According to r2SCAN+rVV10, Cs₄ScTe₈Y₃ [R3̄m] has a mean Bader basin volume V_Bader of Cs of 39.5 Å^3, a mean Bader basin volume V_Bader of Y of 16.6 Å^3, a mean Bader basin volume V_Bader of Sc of 12.5 Å^3 and a mean Bader basin volume V_Bader of Te of 48.6 Å^3.
At the r²SCAN level, AuPt₁₂Sb₃ [P4/mmm] shows a mean atomic volume of 16.5 Å3/atom.
At the r²SCAN level, Ca₂O₆SbSc [C2/m] shows an O 2p orbital occupancy per atom of 5.2 and a barycentre of the filled part of the O 2p band referenced to the valence band edge Ev of -1.78 eV.
At the r²SCAN level, AlCu₆Hf [Pmm2] shows a Re(ε) at 633 nm of -5.9 and an ε″(633 nm) of 21.